| Crystal | Symmetry | Case | Theory | Remark | Result |
|---|---|---|---|---|---|
| åkermanite-type CuO7Si2Sr2 | - | N replacing O (N_O) (site 1 of 3), 7.14% N | PBEsol+DMFT | doubtful: the run may have ended in a false, metastable or unconverged electronic or spin state | largest screened d-shell local moment in the paramagnetic phase 0.949 Bohr magnetons; maximum short-time (τ = 0) d-shell moment 0.982 Bohr magnetons |
| BaFeLaO4(100) surface | I4mm | 3.8 Å film | PBEsol+DMFT | - | largest screened d-shell local moment in the paramagnetic phase 4.686 Bohr magnetons; maximum short-time (τ = 0) d-shell moment 4.715 Bohr magnetons |
| NiO10Se2V2 | P-1 | neutral vanadium vacancy (Vac_V), 30-atom cell | PBEsol+DMFT | - | largest screened d-shell local moment in the paramagnetic phase 0.874 Bohr magnetons; maximum short-time (τ = 0) d-shell moment 1.466 Bohr magnetons |
| L12 Fe3Pt | - | - | PBEsol+DMFT | - | largest screened d-shell local moment in the paramagnetic phase 1.939 Bohr magnetons; maximum short-time (τ = 0) d-shell moment 2.472 Bohr magnetons |
| B2CoN2NiY2 | P-4m2 | neutral Ni vacancy (V_Ni), 32-atom cell | PBEsol+DMFT | - | largest screened d-shell local moment in the paramagnetic phase 0.130 Bohr magnetons; maximum short-time (τ = 0) d-shell moment 1.429 Bohr magnetons |
| AlMn | Pm-3m | Sn replacing Mn (Sn_Mn), 1 in 16 | PBEsol+DMFT | - | largest screened d-shell local moment in the paramagnetic phase 2.784 Bohr magnetons; maximum short-time (τ = 0) d-shell moment 3.103 Bohr magnetons |
| AlCu3Ni | Cm | - | PBEsol+DMFT | - | largest screened d-shell local moment in the paramagnetic phase 0.091 Bohr magnetons; maximum short-time (τ = 0) d-shell moment 0.966 Bohr magnetons; quasiparticle mass renormalization 1.207 |
| C3Cr2N3Ti4 | P3m1 | - | PBEsol+DMFT | - | largest screened d-shell local moment in the paramagnetic phase 2.165 Bohr magnetons; maximum short-time (τ = 0) d-shell moment 2.617 Bohr magnetons |
| Co2Ru5 | R-3m | - | PBEsol+DMFT | - | largest screened d-shell local moment in the paramagnetic phase 0.757 Bohr magnetons; maximum short-time (τ = 0) d-shell moment 1.659 Bohr magnetons; quasiparticle mass renormalization 1.698 |
| Co7Ge2Si2 | P3m1 | neutral Si vacancy (V_Si) (8-fold site), 33-atom cell | PBEsol+DMFT | - | largest screened d-shell local moment in the paramagnetic phase 1.216 Bohr magnetons; maximum short-time (τ = 0) d-shell moment 1.781 Bohr magnetons |
| Nb3Te4 | P63/m | - | PBEsol+DMFT | - | largest screened d-shell local moment in the paramagnetic phase 0.117 Bohr magnetons; maximum short-time (τ = 0) d-shell moment 1.728 Bohr magnetons |
| NiCu3 | P4/mmm | neutral Ni vacancy, 32-atom cell | PBEsol+DMFT | - | largest screened d-shell local moment in the paramagnetic phase 0.284 Bohr magnetons; maximum short-time (τ = 0) d-shell moment 0.995 Bohr magnetons |
| AgCu3Ni2Sn2 | R-3m | - | PBEsol+DMFT | - | largest screened d-shell local moment in the paramagnetic phase 0.039 Bohr magnetons; maximum short-time (τ = 0) d-shell moment 0.914 Bohr magnetons; quasiparticle mass renormalization 1.154 |
| Cu4MnS5 | I-4 | - | PBEsol+DMFT | - | largest screened d-shell local moment in the paramagnetic phase 1.453 Bohr magnetons; maximum short-time (τ = 0) d-shell moment 2.410 Bohr magnetons; quasiparticle mass renormalization 2.671 |
| Hf3Ru2Ga | P4/mmm | - | PBEsol+DMFT | - | largest screened d-shell local moment in the paramagnetic phase 0.115 Bohr magnetons; maximum short-time (τ = 0) d-shell moment 1.484 Bohr magnetons; quasiparticle mass renormalization 1.098 |
| ScRhNi4 | F-43m | neutral Sc vacancy, 24-atom cell | PBEsol+DMFT | - | largest screened d-shell local moment in the paramagnetic phase 0.300 Bohr magnetons; maximum short-time (τ = 0) d-shell moment 1.212 Bohr magnetons |
| AlLa3S7Ti | P63 | Se replacing S (Se_S) (site 3 of 3), 1 in 14 | PBEsol+DMFT | - | largest screened d-shell local moment in the paramagnetic phase 1.465 Bohr magnetons; maximum short-time (τ = 0) d-shell moment 1.908 Bohr magnetons |
| Ba2HfMoO6 | Fm-3m | neutral Hf vacancy (V_Hf), 40-atom cell | PBEsol+DMFT | - | largest screened d-shell local moment in the paramagnetic phase 0.933 Bohr magnetons; maximum short-time (τ = 0) d-shell moment 1.741 Bohr magnetons |
| Ba3MnO9Ti2 | P-3m1 | neutral Ba vacancy (V_Ba) (site 2 of 2), 30-atom cell | PBEsol+DMFT | - | largest screened d-shell local moment in the paramagnetic phase 2.625 Bohr magnetons; maximum short-time (τ = 0) d-shell moment 2.941 Bohr magnetons |
| Mn3Si | Fm-3m | Bi substituting for Si, 25% Bi | PBEsol+DMFT | doubtful: the result may owe much to the strain of another method's geometry | largest screened d-shell local moment in the paramagnetic phase 3.024 Bohr magnetons; maximum short-time (τ = 0) d-shell moment 3.292 Bohr magnetons |
| I5K2Mn | I4mm | neutral Mn vacancy (V_Mn), 32-atom cell | PBEsol+DMFT | - | largest screened d-shell local moment in the paramagnetic phase 4.683 Bohr magnetons; maximum short-time (τ = 0) d-shell moment 4.720 Bohr magnetons |
| Co3GaMg2 | R-3m | neutral Ga on the Co site (Ga_Co), 24-atom cell | PBEsol+DMFT | - | largest screened d-shell local moment in the paramagnetic phase 0.743 Bohr magnetons; maximum short-time (τ = 0) d-shell moment 1.510 Bohr magnetons |
| zinc-blende CdS | F-43m | V substituting for Cd, 1 in 16 | PBEsol+DMFT | - | largest screened d-shell local moment in the paramagnetic phase 2.858 Bohr magnetons; maximum short-time (τ = 0) d-shell moment 2.983 Bohr magnetons |
| FeIrPtV | Pmmm | - | PBEsol+DMFT | - | largest screened d-shell local moment in the paramagnetic phase 1.275 Bohr magnetons; maximum short-time (τ = 0) d-shell moment 2.188 Bohr magnetons |
| Ag3AuIn3Ni2Pd6 | Cm | - | PBEsol+DMFT | - | largest screened d-shell local moment in the paramagnetic phase 0.900 Bohr magnetons; maximum short-time (τ = 0) d-shell moment 1.051 Bohr magnetons |
| Cl6Cs2Ru(110) surface | Fm-3m | 7.2 Å film | PBEsol+DMFT | - | largest screened d-shell local moment in the paramagnetic phase 1.750 Bohr magnetons; maximum short-time (τ = 0) d-shell moment 2.131 Bohr magnetons |
| FeNiZn2 | P4mm | Os replacing Fe (Os_Fe), 1 in 8 | PBEsol+DMFT | - | largest screened d-shell local moment in the paramagnetic phase 2.198 Bohr magnetons; maximum short-time (τ = 0) d-shell moment 2.520 Bohr magnetons |
| NbTi5O12 | C2/m | neutral O vacancy (site 1 of 5), 36-atom cell | PBEsol+DMFT | doubtful: the result may have an error that comes from the set-up or the analysis | largest screened d-shell local moment in the paramagnetic phase 0.327 Bohr magnetons; maximum short-time (τ = 0) d-shell moment 1.421 Bohr magnetons |
| F6NaPdTl2 | I4/mmm | neutral Pd self-interstitial (Pd_i), 30-atom cell | PBEsol+DMFT | - | largest screened d-shell local moment in the paramagnetic phase 1.766 Bohr magnetons; maximum short-time (τ = 0) d-shell moment 1.823 Bohr magnetons |
| Ag3Al4Co | C222 | - | PBEsol+DMFT | - | largest screened d-shell local moment in the paramagnetic phase 0.260 Bohr magnetons; maximum short-time (τ = 0) d-shell moment 1.405 Bohr magnetons; quasiparticle mass renormalization 1.329 |
| PPd2SnSr | Fmm2 | - | PBEsol+DMFT | - | largest screened d-shell local moment in the paramagnetic phase 0.014 Bohr magnetons; maximum short-time (τ = 0) d-shell moment 0.678 Bohr magnetons; quasiparticle mass renormalization 1.013 |
| Fe3Ni5 | Cmmm | - | PBEsol+DMFT | - | largest screened d-shell local moment in the paramagnetic phase 2.405 Bohr magnetons; maximum short-time (τ = 0) d-shell moment 2.675 Bohr magnetons |